DFT results

Crystal, System, Method, Remark, Result
Si–N bond cleavage in the silicon nitride cluster model Si(OH)₃-NH₂ by HF with acetic acid in aqueous solution, "microsolvated by 3 additional H2O, c(preassociated etchant) = 1 mol/L, associative path", ωB97M-V/C-PCM//B3LYP-D4, this method missed its lab check, "ΔG of the reactant complex vs. separated reactants (25 °C) -9.8 kJ mol⁻¹; free energy of the Si–F bond-forming transition state TS1 relative to the isolated reactants at 25 °C 1.5 kJ mol⁻¹; ΔG(INT) vs. separated reactants (adduct, 25 °C) -45.9 kJ mol⁻¹; relative free energy of TS2 at 25 °C (Si-N cleavage, separated reactants taken as zero) -29.6 kJ mol⁻¹; Gibbs energy ΔG of the post-reactive complex relative to the reactants at infinite separation (25 °C) -75.7 kJ mol⁻¹"
bare amorphous InGaZnO4, "C atom (bonded to 2 H, C and In, and to Zn of the surface) of intact adsorbed InEt3, coverage 0.86 per nm²", r2SCAN ΔSCF on r2SCAN+rVV10 geometries, "not checked against measurements; one small patch, and a learned potential made the glass; at best metastable, as a reacted form is lower", "core-level C 1s binding-energy shift (relative to C bonded to 2 H, C and In in gaseous InEt3) 0.36 eV; initial-state part of the C 1s shift (relative to C bonded to 2 H, C and In in gaseous InEt3) 1.60 eV; final-state (screening) part of the C 1s shift (relative to C bonded to 2 H, C and In in gaseous InEt3) -1.24 eV"
a-SiO₂ with a surface OH coverage of 4.1 per nm², "MoO2Br2 adsorbed on a full inhibitor layer of acetic acid (bound by AcOH + OH* → C2H3O2* + H2O; 3.4 per nm²), lateral cell area: 1.45 nm²", transition-state theory on HSE06-D3(BJ)//r2SCAN+rVV10, not checked against measurements; one patch of a glass that a learned potential made; the slab has a lower form; with estimated vibrations, "Arrhenius activation energy for molecular desorption (400 °C) 0.92 eV; 250 °C rate constant for desorption as the intact molecule, as log10(k/s⁻¹) 9.0; 400 °C rate constant for desorption as the intact molecule, as log10(k/s⁻¹) 11.0; 550 °C rate constant for desorption as the intact molecule, as log10(k/s⁻¹) 12.3"
gas-phase dissociative electron attachment e⁻ + GeMe2F → GeMeF + CH3⁻, -, CCSD(T)//ωB97X-D3(BJ), not checked against measurements, thermochemical threshold at 0 K 1.57 eV
dissociation of adsorbed cyclo[CCHCHCHCH] into cyclo[CCCHCHCH]* and H* on Al/Sc-terminated Al₃Sc(111), -, r2SCAN+rVV10//rev-vdW-DF2, the same calculation in rev-vdW-DF2 missed its lab check, forward activation barrier from the adsorbed reactant 1.32 eV
CCHCO* → CCHC* + O* on Ir(211), -, rev-vdW-DF2, -, TS C···O distance (bond cleavage) 1.92 angstrom; TS imaginary mode frequency with a frozen slab (absolute value) 401 cm-1; net adsorbate charge at the transition state from Bader analysis -1.21 e; zero-point vibrational energy correction to the forward reaction barrier -0.05 eV
gaseous ZrCl3(O2CH), name: trichloro(formato)zirconium, ωB97X-D3(BJ), -, smallest zirconium–chlorine internuclear separation (central atom to ligand) 2.318 angstrom; maximum Zr–Cl distance (central atom to ligand) 2.330 angstrom; smallest zirconium–oxygen internuclear separation (central atom to ligand) 2.170 angstrom; maximum Zr–O distance (central atom to ligand) 2.236 angstrom; minimum bond angle θ(Cl–Zr–Cl) 103 °; ∠(Cl–Zr–Cl)_max 113 °
amorphous In-Ga-Zn oxide (In:Ga:Zn = 1:1:4), "Zn atom (with a share of the trapped electrons; neighbours O at 1.92 and 1.97 Å; nearest metal Zn at 2.39 Å; 1.49 Å from the defect) at an O vacancy (charge 0; the missing O was bonded to 4 Zn; nearest metals Zn at 1.5 Å, Zn at 1.8 Å, Zn at 1.9 Å, Zn at 2.8 Å and Zn at 3.3 Å)", r2SCAN, such values missed their lab check; a learned potential made the glass, QCC C_Q for Zn-67 37.0 MHz; ηQ 0.61
the reaction CCHCHCHO* → CCHCCHO* + H* on Mo(321), -, harmonic transition-state theory on r2SCAN+rVV10//rev-vdW-DF2, the same calculation in rev-vdW-DF2 missed its lab check on barriers, "200 °C forward rate constant, log10(k/s⁻¹) 7.8; 300 °C forward rate constant, log10(k/s⁻¹) 8.8; 400 °C forward rate constant, log10(k/s⁻¹) 9.5; log10 of the reverse rate constant in s⁻¹ at 300 °C, per site at unit coverages 3.8"
isolated neutral Ar–Tl atom pair, "μ < 0 if Tl is δ−, lowest-energy electronic solution found", scalar-relativistic r2SCAN, -, dipole at 0.7 Å internuclear separation -1.70 D; dipole at 0.8 Å internuclear separation -0.86 D; dipole at 0.9 Å internuclear separation -1.07 D; dipole at 1 Å internuclear separation -1.69 D; dipole at 1.1 Å internuclear separation -2.46 D; dipole at 1.2 Å internuclear separation -3.21 D
"ZrO₂:Sr (Pca2₁, 3.12% cation-site substitution, 1.56% of O sites vacant for charge balance)", "εxx = εyy = -3% referred to the polar phase's (111) plane, this phase's own lowest-energy orientation, one SQS realization, Zr₃₁SrO₆₃", r2SCAN+rVV10, not checked against measurements, ΔE vs. polar Pca21 film -0.3 meV per formula unit
unmodified (1̄11) face of monoclinic-phase HfO₂, "etch step HCl(g) → Cl (on 1 Hf) + H (on 1 O) (HCl splitting its H-Cl bond, starting over Hf and O), lateral cell area of 1.31 nm²", rev-vdW-DF2//r2SCAN+rVV10, not checked against measurements, reaction energy with the separated reactants as the zero of energy -1.88 eV